| Crystal | System | Method | Remark | Result |
|---|---|---|---|---|
| amorphous oxide of In and Ga in the atomic ratio 1:5 | O atom (bonded to 1 In and 1 Ga at 1.79 to 2.06 Å), pristine, quenched model 4 | HSE06 on r2SCAN geometries | such values missed their lab check; a learned potential made the glass | ¹⁷O quadrupolar coupling constant C_Q 5.79 MHz |
| amorphous InGaZnO$_4$ with a low mass density of 5.24 g cm⁻³ | O atom (bonded to 1 In and 2 Ga; 3.47 Å from the defect) at an O vacancy with one H 4.2 Å away (charge -1; as H on metal; the missing O was bonded to 2 In and 1 Zn; the metals nearest to the vacant site are In at 1.6 Å, In at 1.8 Å, Zn at 2.2 Å, Zn at 2.6 Å and In at 3.4 Å) | LAK on r2SCAN geometries | such values missed their lab check; a learned potential made the glass; metals trap two of the electrons, and in HSE06 such forms are almost never as stable as charge +1 | ¹⁷O quadrupolar coupling constant C_Q 4.20 MHz |
| amorphous In-Zn oxide (In:Zn = 1:3) | O atom (bonded to 1 In and 3 Zn; 2.97 Å from the defect) at interstitial H (charge -1; as H on metal; nearest metals Zn at 1.6 Å, In at 1.9 Å, Zn at 2.4 Å, Zn at 3.1 Å and Zn at 3.4 Å) | LAK on r2SCAN geometries | such values missed their lab check; a learned potential made the glass; usually not the lowest form at this charge | ¹⁷O quadrupolar coupling constant C_Q -1.41 MHz |
| amorphous oxide of In and Ga in the atomic ratio 1:2 | O atom (bonded to 3 In and 1 Ga; 3.49 Å from the defect) at interstitial H (charge +1; as a hydroxyl; nearest metals Ga at 2.4 Å, In at 2.6 Å, In at 2.7 Å, In at 2.9 Å and Ga at 3.1 Å) | r²SCAN | such values missed their lab check; a learned potential made the glass | ¹⁷O quadrupolar coupling constant C_Q 1.38 MHz; EFG asymmetry parameter η 0.63 |
| amorphous In-Ga oxide (In:Ga = 3:1) | O atom (bonded to 2 In and 1 Ga at 1.84 to 2.30 Å), defect-free, quenched sample 8 | HSE06 on r2SCAN geometries | such values missed their lab check; a learned potential made the glass | ¹⁷O quadrupolar coupling constant C_Q 5.34 MHz |
| amorphous multicomponent oxide with In, Ga and Zn cations in a mole ratio of 3:2:1 | O atom (bonded to 3 In and 1 Ga at 1.79 to 2.59 Å), pristine, quenched model 4 | HSE06 on r2SCAN geometries | such values missed their lab check; a learned potential made the glass | ¹⁷O quadrupolar coupling constant C_Q -3.32 MHz |
| amorphous oxide of In and Zn in the atomic ratio 1:1 | O atom (bonded to 2 In and 1 Zn at 1.88 to 2.10 Å), pristine, quenched model 6 | HSE06 on r2SCAN geometries | such values missed their lab check; a learned potential made the glass | ¹⁷O quadrupolar coupling constant C_Q 4.24 MHz |
| amorphous multicomponent oxide with In, Ga and Zn cations in a mole ratio of 2:3:1 | O atom (bonded to 2 In, 1 Ga and 1 Zn at 1.98 to 2.15 Å), pristine, quenched model 7 | r²SCAN | such values missed their lab check; a learned potential made the glass | ¹⁷O quadrupolar coupling constant C_Q -1.79 MHz; EFG asymmetry parameter η 0.53 |
| amorphous oxide of Ga and Zn in the atomic ratio 1:1 | O atom (bonded to 3 Ga; 3.60 Å from the defect) at interstitial H (charge -1; as H on metal; nearest metals Zn at 1.6 Å, Zn at 2.0 Å, Zn at 3.2 Å, Ga at 3.2 Å and Zn at 3.5 Å) | r²SCAN | such values missed their lab check; a learned potential made the glass; usually not the lowest form at this charge | ¹⁷O quadrupolar coupling constant C_Q 6.25 MHz; EFG asymmetry parameter η 0.05 |
| amorphous In-Ga-Zn oxide (In:Ga:Zn = 5:1:6) | O atom (bonded to 3 In and 1 Zn; 3.94 Å from the defect) at an O vacancy with one H 2.4 Å away (charge -1; as H on metal; the missing O was bonded to 1 In and 2 Zn; the metals nearest to the vacant site are Zn at 1.5 Å, Zn at 1.6 Å, In at 2.4 Å, Zn at 2.8 Å and Zn at 2.9 Å) | LAK on r2SCAN geometries | such values missed their lab check; a learned potential made the glass; it may ionize in a larger cell; metals trap two of the electrons, and in HSE06 such forms are almost never as stable as charge +1 | ¹⁷O quadrupolar coupling constant C_Q 2.33 MHz |
| amorphous oxide of Ga and Zn in the atomic ratio 5:1 | O atom (bonded to 3 Ga; 3.79 Å from the defect) at interstitial H (charge -1; as a hydroxyl; nearest metals Ga at 2.3 Å, Zn at 2.4 Å, Ga at 2.6 Å, Ga at 3.1 Å and Zn at 3.2 Å) | LAK on r2SCAN geometries | such values missed their lab check; a learned potential made the glass; metals trap two of the electrons | ¹⁷O quadrupolar coupling constant C_Q 6.23 MHz |
| amorphous In-Ga-Zn oxide (In:Ga:Zn = 3:1:1) | O atom (bonded to 2 In and 2 Zn; to 3 In and 1 Zn without the defect; 3.79 Å from the defect) at an O vacancy (charge +2; the missing O was bonded to 3 In; nearest metals In at 2.4 Å, In at 2.5 Å, In at 3.0 Å, Zn at 3.1 Å and In at 3.2 Å) | LAK on r2SCAN geometries | such values missed their lab check; a learned potential made the glass | ¹⁷O quadrupolar coupling constant C_Q 1.77 MHz |
| amorphous multicomponent oxide with In, Ga and Zn cations in a mole ratio of 1:4:1 | O atom (bonded to 1 In and 2 Ga; 3.27 Å from the defect) at interstitial H (charge +1; as a hydroxyl; nearest metals Ga at 2.5 Å, Ga at 2.6 Å, Ga at 2.6 Å, Ga at 3.1 Å and Ga at 3.2 Å) | LAK on r2SCAN geometries | such values missed their lab check; a learned potential made the glass | ¹⁷O quadrupolar coupling constant C_Q 3.79 MHz |
| amorphous oxide of Ga and Zn in the atomic ratio 1:2 | O atom (bonded to 1 Ga and 2 Zn; 2.85 Å from the defect) at an O vacancy holding one H (charge -1; as H on metal; the missing O was bonded to 4 Zn; nearest metals Zn at 1.8 Å, Zn at 1.8 Å, Zn at 2.0 Å, Zn at 2.2 Å and Ga at 3.1 Å) | LAK on r2SCAN geometries | such values missed their lab check; a learned potential made the glass; it may ionize in a larger cell; metals trap two of the electrons, and in HSE06 such forms are almost never as stable as charge +1 | ¹⁷O quadrupolar coupling constant C_Q 4.76 MHz |
| amorphous In-Zn oxide (In:Zn = 2:1) | O atom (bonded to 3 In and 1 Zn; 3.17 Å from the defect) at an O vacancy holding two H (charge 0; as two H on metals; the missing O was bonded to 4 In; nearest metals In at 2.1 Å, In at 2.3 Å, In at 2.4 Å, In at 2.8 Å and Zn at 3.7 Å) | HSE06 on r2SCAN geometries | such values missed their lab check; a learned potential made the glass | ¹⁷O quadrupolar coupling constant C_Q -2.12 MHz |
| amorphous multicomponent oxide with In, Ga and Zn cations in a mole ratio of 3:1:2 | O atom (bonded to 4 In and 1 Zn; to 3 In and 1 Zn without the defect; 3.17 Å from the defect) at an O vacancy (charge +2; the missing O was bonded to 4 In; nearest metals In at 2.3 Å, In at 2.4 Å, In at 2.5 Å, In at 2.6 Å and Ga at 3.5 Å) | LAK on r2SCAN geometries | such values missed their lab check; a learned potential made the glass | ¹⁷O quadrupolar coupling constant C_Q -1.79 MHz |